Simulation summary

HSE06 ΔSCF on r2SCAN+rVV10 geometries gives an N atom (in C12H30N4W; bonded to 2 C and W, and to Hf of the surface; N-C 1.47 Å, N-W 2.14 Å, N-surface Hf 2.43 Å) of reacted W(NtBu)2(NMe2)2 (turned into C12H31N4OW (with OH from the slab, on Hf and O)) on hydroxylated monoclinic HfO₂(1̄11) surface (2.3 terminal OH/nm², 2.3 bridging OH/nm²) (coverage 0.57 per nm²) (remark: its lab check passed, but had no case like this; other products may be lower) a BE(N 1s) relative to E_vac of the surface prior to adsorption (single-line experimental calibration) of 403.46 eV.
hybrid DFT (HSE06) gives an O vacancy with 2 N in place of 2 O beside it near the interface of monoclinic HfO2(001) on amorphous SiO2 (0.7 Å into the monoclinic HfO2 from interface 1) (remark: one site in one model; this method missed its lab check) an E(0/-1) − E_v, m-HfO₂ of 4.74 eV.
rev-vdW-DF2//r2SCAN+rVV10 gives the removal of one surface atom as AsBr3(g) on initially bare GaAs(110), after adsorbing 4.4 HBr per nm² (1.35 nm² cell) (remark: not checked against measurements; an upper bound) an E_rem, lowest value among the sites found, any ligands sourced from the surface of 4.77 eV.
DFT-PBEsol gives perovskite-type SrTiO₃ in which barium replaces 2 of the strontium atoms and hafnium replaces 2 of the titanium atoms in 8 formula units (one quasi-random cell, stress-free, space group Cc, pseudocubic axes a ≤ b ≤ c, single domain at 0 K and fixed strain) (remark: the same calculation in r2SCAN+rVV10 missed its lab check; the cell is polar, so this may be a frozen ferroelectric's response; omits the quantum motion that keeps real SrTiO3 non-polar) a smallest principal component of the static permittivity tensor of 41.5, a principal static dielectric constant ε_2 (ε_1 ≤ ε_2 ≤ ε_3) of 83.4 and a maximum principal static relative permittivity of 84.6.
r2SCAN + T-matrix and Boltzmann transport predicts that a cadmium substitutional on silicon in zincblende GeSi in #216 (ordered model, charge -2, no free-carrier scattering) (remark: this method missed its lab check on dopants that give free carriers; the real, disordered material conducts heat much less well) has a phonon thermal conductivity at 300 K and a defect density of 1 × 10¹⁷ cm⁻³ of 126 W/(m·K), a lattice thermal conductivity at 300 K for a defect concentration of 1 × 10¹⁸ cm⁻³ of 114 W/(m·K), a 300 K lattice thermal conductivity at a defect density of 1E19 cm-3 of 82.6 W/(m·K), a κ_L at 300 K with 1 × 10²⁰ defects/cm³ of 40.3 W/(m·K) and a lattice thermal conductivity at 300 K for a defect concentration of 1 × 10²¹ cm⁻³ of 15.0 W/(m·K).
r2SCAN-D4/SMD//B3LYP-D4 gives the Si-Si bond of Si(OH)₂-Si on an edge of an H-terminated ten-atom silicon cluster (a (100) surface model), oxidized by H₂O₂ in the presence of NH₃ in water (3 further explicit waters, etchant at 1 mol/L, its parts already together, multistep oxidation) (remark: this method missed its lab check) a ΔG_RC relative to isolated reactants (T = 25 °C) of 5.6 kJ mol⁻¹, an activation free energy from the separated reactants to the first transition state (Si–O bond formation) at 25 °C of 36.4 kJ mol⁻¹, a G(adduct intermediate) − G(separated reactants) at 25 °C of 20.6 kJ mol⁻¹, a Gibbs free energy of TS2 (Si–O formation, Si–Si and O–O cleavage, H transfer) relative to the separated reactants at 25 °C of 9.3 kJ mol⁻¹ and a Gibbs free energy change from the separated reactants to the product complex at 25 °C of -503.0 kJ mol⁻¹.
DD-PBE0 on HSE06 geometries predicts that an oxygen-site vacancy next to a titanium substitutional on zirconium in baddeleyite (zirconia) (charge +1, spin 1/2, on the O site with 3 Zr at a mean 2.09 Å, about C1 symmetry, nucleus: Ti with 6 O at 1.95 to 2.33 Å, part of the defect and with the most spin) (remark: not checked against measurements) has a ⁴⁷Ti quadrupolar coupling constant of -37.7 MHz.
RPBE//rev-vdW-DF2 predicts that the reaction Ir(CH2CHCHCH2)(Cp)* → Ir(CH2CHCHCH2)* + (Cp)* on Ir(111) precovered with 1.9 (Cp) per nm² (1.61 nm² cell) (remark: the layer has a lower arrangement that the search missed; DFT didn't follow the whole path; it binds differently on the clean surface; the clean surface's value is doubtful) has a change in transition-state energy from the clean surface, with both energies relative to the gas of 0.65 eV.
DFT (r2SCAN) predicts that Ti at the Σ9 (114)[1-10] symmetric tilt grain boundary in fcc Rh (substituting for Rh 0.7 Å from the boundary plane, one solute atom per 1.23 nm²) (remark: this method missed its lab check) has a segregation energy relative to a substitutional site in bulk Rh (negative = favorable segregation) of -0.03 eV.
hybrid DFT (HSE06) predicts that substitutional N on the O site near the interface of SiO₂ on the polar faces of GaN (5.8 Å into the amorphous SiO2 from interface 1, the Ga face, (0001), of GaN against SiO2, at a site bonded to 2 Si) (remark: one site in one model; this method missed its lab check) has a Fermi-contact term A_iso for N-14, atom of highest spin density, q = +1 of 29.7 MHz.
hybrid DFT (HSE06) gives a molybdenum substitutional on titanium in rutile (titanium dioxide) (charge 0, spin 1, about C2h symmetry) a sum of Mo atomic spin populations of 1.51 electrons, a sum of O atomic spin populations of 0.27 electrons and a sum of Ti atomic spin populations of 0.22 electrons.
r2SCAN on HSE06 geometries predicts that F on O's site next to Fe on Ga's site in β-Ga2O3 in C2/m (charge 0, spin 2, on the O site with 3 Ga at a mean 1.91 Å and the Ga site with 6 O at a mean 2.00 Å, about C1 symmetry, nucleus: F with 2 Ga at 1.90 to 2.13 Å and 1 Fe at 2.26 Å, part of the defect, 2.26 Å from the atom with the most spin) (remark: in a test radical the isotropic part was over 25% off the all-electron value) has an isotropic part of the fluorine-19 hyperfine coupling of 70.4 MHz and an anisotropic ¹⁹F hyperfine constant b (A∥ = a + 2b) of 13.3 MHz.
CCSD(T)//ωB97X-D3(BJ) predicts that the gas-phase formation of Mo(OH)₂Cl₃ and HCl from Mo(OH)Cl₄ and H₂O by protonolysis (remark: the same calculation in ωB97M-V missed its lab check on activation energies; its basis overbinds saddles with such heavy atoms, so the barrier is probably too low) has a doublet TS enthalpy relative to isolated reactants (T = 298 K) of 7.6 kJ mol⁻¹.
PBEsol on rescaled r2SCAN geometries predicts that one N atom captured by the C monovacancy in titanium carbide (TiC) in #225 (N next to 6 Ti) (remark: not checked against measurements; the lowest interstitial has a host atom off its site, which may take a high barrier to reach; in the undisturbed crystal it would dissolve less, bind to vacancies much more strongly and perhaps move faster) has a vacancy trapping energy of interstitial nitrogen neglecting zero-point energy (positive when trapping is favorable) of 3.73 eV and a N–vacancy binding energy (relative to interstitial N, positive for attraction, with r2SCAN ZPE correction) of 3.73 eV.
B2GP-PLYP-D3(BJ)//ωB97X-D3(BJ) gives the gas-phase dissociation Hf(NHMe)(NMe2)3 → Hf(NHMe)(NMe2)2 + NMe2 (remark: not checked against measurements) a bond dissociation energy at 0 K of 4.16 eV.
DD-RSH-CAM predicts that a boron interstitial defect in GaAlSb₂ in #115 (an ordered alloy) (remark: a lower state may be missing; the guest may have taken a host atom's site; spin-orbit coupling matters here, and is left out; this method missed its lab check) has an ε(+/-) − E_v of 0.82 eV and an E_c − ε(+/-) of 0.34 eV.
optB88-vdW//rev-vdW-DF2 predicts that the reaction SiH3Cl* → SiH2Cl* + H* on Co/Si-terminated CoSi(100) precovered with 1.9 (Cp) per nm² (1.56 nm² cell) (remark: the same calculation in rev-vdW-DF2 missed its lab check on clean surfaces' barriers; it may split as it lands) has an activation energy (E_a) relative to the adsorbed reactant state of 0.48 eV.
optB86b-vdW on r2SCAN geometries gives vacancy-mediated zirconium diffusion in iridium monosilicide (IrSi) in #62 (on Ir's site, paired with a vacancy of Ir, axes b < a < c, rich limits set by the pure elements or spontaneous vacancies, ignoring other compounds) (remark: the same calculation in r2SCAN missed its lab check; may not be converged with the cell's size; diffusion in real samples may be far faster) an E_a for diffusion, equilibrium c_v, Ir-rich of 3.75 eV and an E_a for diffusion, equilibrium c_v, Si-rich of 2.45 eV.
rev-vdW-DF2 predicts that substitutional O on one Si site 0.4 Å below the Si-terminated ZrSi₂(021) surface (axes c < a < b, O relaxes off the site) has a nearest O–Zr separation of 2.26 Å.
BEEF-vdW on rescaled rev-vdW-DF2 geometries gives boron ingress at the (110) face of niobium (1.6 B atoms/nm², from its most stable site on the surface to that up to 2.15 Å deep) (remark: not checked against measurements) an overall classical barrier height (ZPE excluded) of 0.67 eV.
HSE06-D3(BJ)//r2SCAN+rVV10 gives the reaction Si2Cl6(g) → SiCl3* + SiCl3* (dissociative adsorption) at two bonded surface atoms (bare Ge and bare Ge) on otherwise H-terminated Ge(110) (1.36 nm² cell) (remark: not checked against measurements) an E_ads before reaction (negative = bound) of -0.67 eV and a reaction energy ΔE, separated reactants → product of -1.83 eV.
LAK on r2SCAN geometries gives the metal with the most spin at an O vacancy holding one H (charge 0; with one electron trapped on metals) in amorphous phase of In-Ga-Zn-O with 1:3:2 cation stoichiometry (remark: not checked against measurements; a learned potential made the glass; the isotropic part lacks core polarization; such forms are almost never the stable ones) an A_iso for ¹¹⁵In (mean, 4 In sites) of 4699 MHz, an A_iso(¹¹⁵In) (min. of 4 sites where that metal is In) of 2660 MHz, an isotropic part of the ¹¹⁵In hyperfine tensor (highest across 4 sites where the atom concerned is In) of 6766 MHz and a 1σ of the ¹¹⁵In Fermi-contact hyperfine coupling across 4 sites where that is In of 1677 MHz.
B2GP-PLYP-D3(BJ)//ωB97X-D3(BJ) predicts that the gas-phase dissociative electron attachment e⁻ + WCl5(OSiMe3) → WCl4(OSiMe3) + Cl⁻ (remark: not checked against measurements) has a thermochemical threshold at 0 K of -1.10 eV.
DFT (r2SCAN) predicts that an O atom (bonded to 2 Ga and 1 Zn; 3.44 Å from the defect) at interstitial H (charge -1; as a hydroxyl; nearest metals Ga at 2.4 Å, Zn at 2.5 Å, Zn at 2.6 Å, Zn at 2.6 Å and Ga at 2.7 Å) in amorphous Ga-Zn oxide (Ga:Zn = 2:1) (remark: such values missed their lab check; a learned potential made the glass; metals trap two of the electrons; includes a lasting rearrangement of the glass) has a ¹⁷O NMR quadrupolar coupling parameter C_Q of 5.27 MHz and a quadrupolar asymmetry parameter η_Q of 0.58.